Compound, Space group, Functional, Result, experimental value
rutile TiO2, -, r2SCAN, volumetric mass density 4.25 g cm⁻³; cohesive energy 6.77 eV per atom, "density 4.24 g/cm³ (rutile, specific gravity), cohesive energy 6.6 eV per atom (rutile)"
In5Rh6Li, C2/m, PBEsol, volumetric mass density 10.57 g cm⁻³; energy relative to competing phases -20 meV atom⁻¹; N(EF) 0.23 per eV per atom, -